Within scalar-relativistic r2SCAN, the strontium–bismuth neutral-atom pair in isolation (lowest electronic state found, unrestricted calculation) is found to have a net unpaired electron count at an internuclear distance of 0.35 Å of 1, a net unpaired electron count at an internuclear distance of 0.4 Å of 3, a net unpaired electron count at an internuclear distance of 0.45 Å of 5, a net unpaired electron count at an internuclear distance of 0.6 Å of 3, a net unpaired electron count at an internuclear distance of 0.7 Å of 1 and a net unpaired electron count at an internuclear distance of 0.8 Å of 1.
Within scalar-relativistic r2SCAN, the iodine–osmium neutral-atom pair in isolation (lowest electronic state found, unrestricted calculation) (remark: spin-contaminated, so the true ground state's may differ) is found to have a net unpaired electron count at an internuclear distance of 0.6 Å of 1.
the iridium–platinum neutral-atom pair in isolation (lowest electronic state found, unrestricted calculation) was studied in scalar-relativistic Hartree-Fock (remark: unlike r2SCAN's), where its net unpaired electron count at an internuclear distance of 2.2 Å equals 5.
Within scalar-relativistic ωB97M-V, the potassium–cadmium neutral-atom pair in isolation (lowest electronic state found, unrestricted calculation) (remark: unlike r2SCAN's) is found to have a net unpaired electron count at an internuclear distance of 0.45 Å of 3.
Within scalar-relativistic r2SCAN, the rubidium–iridium neutral-atom pair in isolation (lowest electronic state found, unrestricted calculation) is found to have a net unpaired electron count at an internuclear distance of 0.8 Å of 0.00, a net unpaired electron count at an internuclear distance of 0.9 Å of 0.00, a net unpaired electron count at an internuclear distance of 1 Å of 0.00, a net unpaired electron count at an internuclear distance of 1.1 Å of 0.00, a net unpaired electron count at an internuclear distance of 1.2 Å of 0.00 and a net unpaired electron count at an internuclear distance of 1.3 Å of 0.00.
an isolated pair of neutral S and Cr atoms (lowest electronic state found, spin-unrestricted) was studied in scalar-relativistic ωB97M-V (remark: unlike r2SCAN's), where its net unpaired electron count at an internuclear distance of 1.5 Å equals 2 and its net unpaired electron count at an internuclear distance of 1.6 Å equals 2.
Within scalar-relativistic Hartree-Fock, the palladium–platinum neutral-atom pair in isolation (lowest electronic state found, unrestricted calculation) (remark: unlike r2SCAN's) is found to have a net unpaired electron count at an internuclear distance of 0.45 Å of 2, a net unpaired electron count at an internuclear distance of 0.7 Å of 2, a net unpaired electron count at an internuclear distance of 1.4 Å of 4 and a net unpaired electron count at an internuclear distance of 1.6 Å of 4.
the platinum–mercury neutral-atom pair in isolation (lowest electronic state found, unrestricted calculation) was studied in scalar-relativistic r2SCAN (remark: spin-contaminated, so the true ground state's may differ), where its net unpaired electron count at an internuclear distance of 0.45 Å equals 0.00, its net unpaired electron count at an internuclear distance of 1.1 Å equals 0.00, its net unpaired electron count at an internuclear distance of 1.2 Å equals 0.00, its net unpaired electron count at an internuclear distance of 2.2 Å equals 0.00 and its net unpaired electron count at an internuclear distance of 2.4 Å equals 0.00.
Within scalar-relativistic PBE0, the antimony–gold neutral-atom pair in isolation (lowest electronic state found, unrestricted calculation) (remark: unlike r2SCAN's) is found to have a net unpaired electron count at an internuclear distance of 0.4 Å of 0.00.
an isolated pair of neutral Li and Tl atoms (lowest electronic state found, spin-unrestricted) was studied in scalar-relativistic r2SCAN, where its net unpaired electron count at an internuclear distance of 0.9 Å equals 2, its net unpaired electron count at an internuclear distance of 1 Å equals 2, its net unpaired electron count at an internuclear distance of 1.1 Å equals 2, its net unpaired electron count at an internuclear distance of 1.2 Å equals 2, its net unpaired electron count at an internuclear distance of 1.3 Å equals 2 and its net unpaired electron count at an internuclear distance of 1.4 Å equals 2.
Within scalar-relativistic CCSD(T), the silicon–tantalum neutral-atom pair in isolation (lowest electronic state found, unrestricted calculation) (remark: unlike r2SCAN's) is found to have a net unpaired electron count at an internuclear distance of 1.5 Å of 1, a net unpaired electron count at an internuclear distance of 1.6 Å of 1 and a net unpaired electron count at an internuclear distance of 2.2 Å of 1.
Within scalar-relativistic ωB97M-V, an isolated pair of neutral Li and Br atoms (lowest electronic state found, spin-unrestricted) (remark: unlike r2SCAN's) is found to have a net unpaired electron count at an internuclear distance of 0.1 Å of 0.00.
Within scalar-relativistic r2SCAN, the cobalt–niobium neutral-atom pair in isolation (lowest electronic state found, unrestricted calculation) is found to have a net unpaired electron count at an internuclear distance of 0.6 Å of 4, a net unpaired electron count at an internuclear distance of 0.7 Å of 2, a net unpaired electron count at an internuclear distance of 0.8 Å of 2, a net unpaired electron count at an internuclear distance of 0.9 Å of 2, a net unpaired electron count at an internuclear distance of 1.3 Å of 2 and a net unpaired electron count at an internuclear distance of 1.4 Å of 2.
Within scalar-relativistic Hartree-Fock, the vanadium–silver neutral-atom pair in isolation (lowest electronic state found, unrestricted calculation) (remark: unlike r2SCAN's) is found to have a net unpaired electron count at an internuclear distance of 0.6 Å of 4.
an isolated pair of neutral Se and La atoms (lowest electronic state found, spin-unrestricted) was studied in scalar-relativistic Hartree-Fock (remark: unlike r2SCAN's), where its net unpaired electron count at an internuclear distance of 0.7 Å equals 5, its net unpaired electron count at an internuclear distance of 0.9 Å equals 3, its net unpaired electron count at an internuclear distance of 1 Å equals 3 and its net unpaired electron count at an internuclear distance of 1.5 Å equals 3.
Within scalar-relativistic Hartree-Fock, the antimony–thallium neutral-atom pair in isolation (lowest electronic state found, unrestricted calculation) (remark: unlike r2SCAN's) is found to have a net unpaired electron count at an internuclear distance of 0.5 Å of 2, a net unpaired electron count at an internuclear distance of 0.6 Å of 6 and a net unpaired electron count at an internuclear distance of 2 Å of 2.